First-principles data

Within r²SCAN+rVV10, BCeO₅Si in P3₁ (remark: the magnetic order is undecided) is found to have a net spin moment of 0.12 μB per atom.